Computed values

Sc replacing Hf next to the O vacancy in m-HfO2 (charge +2, spin 1/2, on the O site with 3 Hf at a mean 2.08 Å, about C1 symmetry, nucleus: Hf with 6 O at 2.02 to 2.22 Å, 3.61 Å from the atom with the most spin) was studied in r²SCAN on HSE06 geometries, where its Voronoi atomic spin population ρ equals -0.001 electrons. Within optB86b-vdW on r²SCAN geometries, La diffusion by exchange with a vacancy in MoC [P-6m2] (Mo-site substitutional–vacancy pair, vacancy also on the Mo site) (remark: the same calculation in r2SCAN missed its lab check) is found to have a Q at fixed vacancy concentration of 1.66 eV. Within rev-vdW-DF2 on r²SCAN+rVV10 geometries, one Kr atom in MgAl2O4 in the amorphous state (single-cell bottleneck, center-to-nearest-atom distance 0.8 Å in the pristine glass, closest approach 2.43 Å between Kr and Al) (remark: not checked against measurements; a learned potential made the glass; bonds of the glass change; a lower path may be missing) is found to have a bottleneck energy of the easiest permeation path through the glass, relative to the permeant in vacuum of 5.90 eV and an energy barrier for diffusion along the easiest path through the glass (highest point minus lowest-energy site) of 3.00 eV. A surface O atom (bonded to Ti, and to Ti of the adsorbate; 0.4 Å above the adsorbate-free surface's top heavy atom) beside the adsorbed product of the step O-TiBr3* + H2O → O-TiBr2(OH)* + HBr (earlier: TiBr4 binds at O-H and loses Br as HBr) on hydroxylated anatase TiO2(001), with 4.7 terminal OH per nm² (coverage 0.78 per nm²) was studied in r²SCAN ΔSCF on r²SCAN+rVV10 geometries (remark: its lab check passed, but had no case like this; the real surface's full reconstruction is left out; the product may have lower forms), where its O 1s core-level binding energy (CLBE, from the surface's pre-adsorption vacuum level, aligned to one measured peak) equals 535.57 eV, its XPS chemical shift of O 1s from the substrate component equals -0.08 eV, its O 1s BE shift from the substrate line (initial-state part only) equals -0.23 eV and its final-state component of the O 1s CLS (referenced to the substrate line) equals 0.15 eV. Within PBEsol on r²SCAN geometries, Si diffusion by exchange with a vacancy in HfC [Fm-3m] (Hf-site substitutional–vacancy pair, vacancy also on the Hf site) (remark: not checked against measurements) is found to have a solute–vacancy binding energy (positive = attractive) of 1.89 eV. Within r2SCAN meta-GGA, interstitial Os in MoP [P-6m2] (remark: not checked against measurements) is found to have a solution energy of Os relative to bulk Os of 6.69 eV. CH3C(CH2)NH2(ads) on the mixed Ni–Si termination of NiSi(010) (unit cell edges b < a < c) was studied in detailed balance with unit sticking on rev-vdW-DF2 (remark: this method missed its lab check on binding energies), where its common logarithm of the desorption rate coefficient k_des in s⁻¹ at 200 °C equals -5.6, its common logarithm of the desorption rate coefficient k_des in s⁻¹ at 300 °C equals -1.3 and its common logarithm of the desorption rate coefficient k_des in s⁻¹ at 400 °C equals 1.7. Within PBEsol on r²SCAN+rVV10 geometries, a free-standing (001) slab of monoclinic (P21/c) Hf0.5Zr0.5O2 with 6 cation layers (Hf and Zr in alternate planes, 2×1 cell, bare, doped with 1 Ge for Hf per 53 Å² cell, dopants in the outermost cation layer at the face with the lower vacuum level before doping) (remark: the same calculation in r2SCAN+rVV10 missed its lab check; includes a lasting rearrangement of the host) is found to have a Ge segregation energy from the middle of the slab, negative values favourable of -1.078 eV per Ge. The reaction N-H* + N-Zr(C5H5)(NMe2)2* → (N)2Zr(C5H5)(NMe2)* + HNMe2 (later ligand exchange; following N-H* + ZrCp(NMe2)3 → N-Zr(C5H5)(NMe2)2* + HNMe2; the grafted Zr is bonded to one NH of the surface) on (0001) surface of β-Si3N4 covered with NH2 (6.0 nm⁻²) and NH (6.0 nm⁻²) (in-plane supercell area of 1.50 nm²) was studied in HSE06-D3(BJ)//r²SCAN+rVV10 with a ωB97M-V cluster correction (remark: not checked against measurements; may be largely strain), where its energy of reaction including desorption of the gaseous product equals 0.33 eV, its ΔE to the adsorbed products (before desorption) equals -0.12 eV and its volatile by-product desorption energy equals 0.46 eV. Within binary-encounter-Bethe (BEB) theory on G0W0 levels//ωB97X-D3(BJ), gaseous AlH2 (name: aluminium dihydride) (remark: not checked against measurements) is found to have an electron energy at the ionization cross section maximum of 48 eV. The reaction Si-C + HBr → Si-Br + H-C of one molecule with one Si-C bond in hydrogenated amorphous silicon carbide (SiC:H) with 42% H (modelled as Si40C44H60) (at one 1.88 Å bond picked for a low transition state, with the attacked Si bonded to 3 C and 1 Si, and the leaving C to 2 H and 2 Si at angles of 111°, 111° and 112° to the bond) was studied in PBE0-D3(BJ) on r²SCAN+rVV10 geometries (remark: barely checked against measurements; the glass is a bond-switching model; probably about 0.2 eV too low, to judge by coupled cluster on molecules), where its relative TS energy ΔETS (w.r.t. the gas-phase reactant and guest-free glass) equals 0.52 eV and its ΔE‡ relative to the molecule's lowest minimum beside the bond equals 0.87 eV. GaAlAs2 (P-4m2) doped with magnesium to 6.8×10²⁰ cm⁻³ (6.25% of the gallium sites) (chemically ordered alloy, periodic neutral impurities, r2SCAN lattice of the undoped host, spin-orbit coupling neglected) was studied in r2SCAN meta-GGA (remark: not checked against measurements), where its band velocity at EF normalised to the undoped value after correction for band folding by the dopant array equals 0.95, its unfolded spectral weight at the Fermi wave vector kF equals 95 %, its contribution of magnesium orbitals to the band on the Fermi surface (FS) equals 0.6 % and its projected weight of the undoped band on the atom to be replaced, at the Fermi surface equals 0.9 %.